Task: estimate the r2SCAN+rVV10//rev-vdW-DF2 result for the bond-breaking step HCHO* → CH2* + oxygen adatom on molybdenum (110) with a preadsorbed PF3 density of 3.6 nm⁻² (in-plane cell area 1.12 nm²) (remark: not checked against measurements).
Answer: energy of reaction with all species adsorbed separately -1.55 eV

Q: What does HSE06-D3(BJ)//r2SCAN+rVV10 give for the reaction In(OCH3)2* + F* → In vacancy + InF(OCH3)2(g) at a top In atom (originally bonded to 3 O and 3 F) on fluorinated bixbyite In2O3(111), with 3.4 F per nm² (1.78 nm² cell) (remark: not checked against measurements)?
A: The desorption energy of the etching product is 6.70 eV.

Q: What does PBEsol on rescaled r2SCAN geometries give for B trapped at a vacancy of Ta in Ta2C [P-3m1] (remark: not checked against measurements)?
A: The log10 of the vacancy-to-host-atom ratio at which half of the boron is trapped at 100 °C is -18.1, the log10 of the vacancy-to-host-atom ratio at which half of the boron is trapped at 400 °C is -10.5 and the log10 of the vacancy-to-host-atom ratio at which half of the boron is trapped at 800 °C is -7.0.

Q: What does r2SCAN+rVV10 give for the band of the rock of CH3 bonded to In (the lower in wavenumber of 2 such; 2 modes per cell) at the reacting site after the step Hf-O-H* + InMe3 → Hf-O-InMe2* + CH4 (earlier: HfCl4 binds at O-H and loses Cl as HCl, then H2O replaces the grafted group's Cl with OH, releasing HCl (three times)) on α-cristobalite SiO2(101) with 4.9 single silanols per nm² (1.6 nm² cell) (remark: such values missed their lab check in r2SCAN+rVV10; the product may have lower forms; less sure, as it couples to atoms that were held)?
A: The harmonic vibrational frequency of the band's lowest mode is 670 cm^-1 and the upper end of the band's harmonic frequency range is 692 cm^-1.